Computed values

DFT (r2SCAN) gives AlB2-type BaGa2 (space group P6/mmm) a mean atomic volume of 28.9 Å3/atom.
SevenNet-0 (machine-learned potential) gives TaSbO5 (space group P4/n) a mean atomic volume of 14.0 Å3/atom.